[SevenNet-l3i5 (machine-learned potential)] AlNbO₄ (aluminium niobate) (Cmcm, no. 63): volume = 12 Å³/atom
[DFT (PBEsol)] K2Li2HfSe4 (C2/m) (remark: doubtful): reciprocal of the direction-averaged inverse hole effective mass = 0.501 m_0
[HSE06 hybrid DFT] AgGaSO (Pc, no. 7), 50% unlike-species pairs, P1 ordering: calculated VBM–CBM gap = 1.6 eV
[r2SCAN meta-GGA] Pd₂CuIn₄ (C2/m, no. 12), under 1 GPa pressure: cell length a = 12.28 angstrom, length of lattice vector b = 4.319 angstrom, lattice parameter c = 5.473 angstrom, volumetric mass density = 8.818 g/cm^3, average distance from each atom to its closest neighbor = 2.663 angstrom, mean distance between the palladium site and the 10 closest atoms = 2.796 angstrom
[DFT (PBEsol)] LiZr₃O₆ (Cm, no. 8): E_form = -3.2 eV/atom
[rVV10] C₃H₅ClN₂Se (P2₁/c, no. 14): volume = 13 Å³/atom
[r2SCAN meta-GGA] CeCoNiAs2 (P4/nmm), -3.6% uniaxial strain along [110], other dimensions held: average distance from each atom to its closest neighbor = 2.467 angstrom, minimum first-shell distance around Ce = 3.034 angstrom, maximum first-shell Ce–neighbour separation r_max = 3.505 angstrom
[HSE06 hybrid DFT] FeZrF₆ (P4/mmm, no. 123), 67% unlike-species pairs, P4/mmm ordering: largest on-site spin moment = 3.761 Bohr magnetons
[rVV10] C₁₄H₂₄CoN₂O₁₅As₄ (C2/c, no. 15) (remark: without LO-TO splitting): highest-frequency Γ mode without LO–TO splitting = 3379 1/cm
[HSE06 hybrid DFT] Sc₆WO₁₂ (R3̄, no. 148): calculated E_g (direct) = 4.870 eV
[DD-r2SCANH+SOC] Na₆H₂ClF₃ (Cm, no. 8): calculated E_g (direct) = 7.451 eV
[HLE17] Rh5Sn3 (Cmmm): average DOS within approximately ±0.2 eV of the Fermi level = 0.667 states/eV per atom
[r2SCAN meta-GGA] MgLa₂CoC (P4/mmm, no. 123), under 4 GPa pressure: cell length a = 5.373 angstrom, lattice parameter c = 3.616 angstrom, volumetric mass density = 5.933 g/cm^3, average distance from each atom to its closest neighbor = 2.446 angstrom, minimum first-shell distance around Mg = 3.238 angstrom, maximum first-shell Mg–neighbour separation r_max = 4.208 angstrom
[DFT (PBEsol)] ScAl₂BP₄ (Imm2, no. 44): volume = 19 Å³/atom
[MS1] Rb₂AgBr₇ (I4/mmm, no. 139): E_form = -0.9 eV/atom
[HSE06 hybrid DFT] TiTa2NiSi4 (Pmm2), at 6 GPa: volume = 14 Å³/atom
[r2SCAN meta-GGA] Cs2Pb2STe2 (C2/m): volume = 45 Å³/atom
[LAK] Nb₂MoAl (Fm3̄m, no. 225): average DOS within approximately ±0.4 eV of the Fermi level = 0.811 states/eV per atom
[DD-r2SCANH] Na₂LiSbSe₄ (I4̄, no. 82): calculated VBM–CBM gap = 3.1 eV
[r2SCAN meta-GGA] HfTaGe (I4/mmm): C33 = 334.8 GPa, C44 = 83.80 GPa, polycrystalline Poisson's ratio ν (Hill average) = 0.301
[r2SCAN meta-GGA] La₂Pd₃CuGa₄ (P4̄m2, no. 115), -2.4% uniaxial deformation along [100]: lattice parameter c = 10.16 angstrom, volumetric mass density = 8.107 g/cm^3, average distance from each atom to its closest neighbor = 2.665 angstrom, minimum first-shell distance around Cu = 2.487 angstrom, maximum first-shell Cu–neighbour separation r_max = 2.519 angstrom, average transverse strain = 0.888 %
[DFT (PBEsol)] ZrTiPt2Si2 (P-4m2): volume = 18 Å³/atom
[HSE06 hybrid DFT] Y₂Co₆Al₃B (P6̄m2, no. 187), -3% uniaxial deformation along [0001]: calculated VBM–CBM gap = 0.0 eV
[r2SCAN meta-GGA] Zn₂HfSiO₆ (R3, no. 146): m_e* = 0.38 m_0